According to r2SCAN+rVV10, RbPu2Br6 (P-31m) has a sizes of spin moments (with spin-orbit coupling, Pu) of 5.01 μB.

According to r2SCAN shifted to the HSE06 gap, NpCe4O10 (I4/mmm) has a refractive index at long wavelengths of 2.39, an electronic permittivity of 5.73, a refractive index at 589 nm of 2.72, a birefringence at long wavelengths of 0.043, a birefringence at 589 nm of 0.219 and an onset of direct absorption at 1 per μm of 2.06 eV.

According to r2SCAN+U, Co2SrRaO6 (Amm2) has an energy of formation of -1.89 eV per atom.

According to DFT (r2SCAN), AlHf4Si4 (C2/m) has a nearest neighbours (Si–Si) of 2.39 Å, a nearest neighbours (Al–Si) of 2.49 Å and a nearest neighbours (Hf–Si) of 2.66 Å.

At the DFT (r2SCAN) level, β-Pd2As shows a unscreened plasma energy of free electrons of 4.04 eV, a least unscreened plasma energy over polarisations of 3.84 eV, a lowest plasmon of 16.59 eV, a plasmonic quality −ε1/ε2 at 633 nm of 0.30, a sunlight absorbed by an opaque piece of 41 % and a daylight through a 10 nm film of 25 %.

At the DFT (r2SCAN) level, PtRh5Zr2 (Pbam) shows a reflectance (450 nm) of 56 %, a reflectance (550 nm) of 47 %, a reflectance (633 nm) of 54 % and a reflectance (650 nm) of 58 %.

At the r2SCAN+rVV10 shifted to the HSE06 gap level, ScSb3Te6 (R-3m) shows a refractive index at 589 nm (across c) of 5.61 and a refractive index at 589 nm (along c) of 5.71.

According to DFT (r2SCAN), CoNd2Ge2 (C2/m) has a volume of 21.9 Å³ per atom.

According to DFT (r2SCAN), Ga4PtRh3La2 (P-4m2) has an electrons per atom (filled shells, La 5d) of 2.0, a band centre from the Fermi level (filled shells, La 5d) of -2.80 eV, an electrons per atom (filled shells, La 4f) of 0.2, a band centre from the Fermi level (filled shells, La 4f) of -1.94 eV, an electrons per atom (filled shells, Rh 4d) of 8.4 and a band centre from the Fermi level (filled shells, Rh 4d) of -2.52 eV.

According to DFT (r2SCAN), Pt2IrMg (Cmmm) has a mean interband ε2 from 800 to 2500 nm of 36.

According to DFT (r2SCAN), PdCoZr2 (C2/m) has an electrons per atom (filled shells, Zr 4d) of 3.0, a band centre from the Fermi level (filled shells, Zr 4d) of -2.20 eV, an electrons per atom (filled shells, Co 3d) of 7.8, a band centre from the Fermi level (filled shells, Co 3d) of -2.07 eV, an electrons per atom (filled shells, Pd 4d) of 9.2 and a band centre from the Fermi level (filled shells, Pd 4d) of -3.75 eV.

According to DFT (r2SCAN), InAgPdHf (F-43m) has a states at the Fermi level per eV per atom of its element (Hf 5d) of 0.82, a states at the Fermi level per eV per atom of its element (Pd 4d) of 0.17, a states at the Fermi level per eV per atom of its element (Ag 4d) of 0.074, a states at the Fermi level per eV per atom of its element (In 5s) of 0.016 and a states at the Fermi level per eV per atom of its element (In 5p) of 0.24.

At the r2SCAN+rVV10 level, InSiTe3 (C2/m) shows a bulk modulus of 26 GPa.

At the DFT (r2SCAN) level, RuV12Si3 (Pmmm) shows a mean Bader charge (V) of 0.53 e, a mean Bader charge (Ru) of -1.97 e and a mean Bader charge (Si) of -1.47 e.

At the r2SCAN+U level, Ba2VO4 (Pnma) shows a mean spins with what they induce (V) of 1 μB.

According to DFT (r2SCAN), ZnCu3La7SrO16 (P1) has an electron density of states mass of 2.9 m_e, an effective density of conduction states at 300 K of 1.2e+20 per cm³, a distance to the next conduction band of its spin of 0.01 eV, a hole mass of 4.4 m_e, a hole density of states mass of 6.2 m_e and an effective density of valence states at 300 K of 3.9e+20 per cm³.

At the DFT (r2SCAN) level, SnIn2Pt2RuY3 (Amm2) shows a calculated band gap of 0.00 eV.

At the DFT (r2SCAN) level, PtIrRh6 (P4/mmm) shows a states at the Fermi level per eV per atom of its element (Rh 4d) of 1.18, a states at the Fermi level per eV per atom of its element (Ir 5d) of 0.92 and a states at the Fermi level per eV per atom of its element (Pt 5d) of 0.87.

According to DFT (r2SCAN), CoIrSe6 (P-1) has a colour CIELAB (L*) of 74, a colour CIELAB (a*) of 0.00, a colour CIELAB (b*) of -1 and a colour CIELAB (C*) of 1.

According to DFT (r2SCAN), LuCuGa2 (Cmcm) has a reflectance (450 nm) of 53 %, a reflectance (550 nm) of 59 %, a reflectance (633 nm) of 57 % and a reflectance (650 nm) of 57 %.

At the r2SCAN+rVV10 level, Pb2TmPaS6 (R3) shows a distance to the next valence band of 0.12 eV.

According to r2SCAN with spin–orbit coupling, TlPHS3 (C2/m) has a valence spin splitting of 0.00 meV, a valence spin splitting coefficient α of 0.00 eV Å, a conduction spin splitting of 0.00 meV and a conduction spin splitting coefficient α of 0.00 eV Å.

According to DFT (r2SCAN), Ta3Zr2Ge4 (P2_1/c) has a states at the Fermi level of 0.33 per eV per atom.

At the DFT (r2SCAN) level, CoNi2Ge (I4/mmm) shows a net moment of 0.51 μB per atom.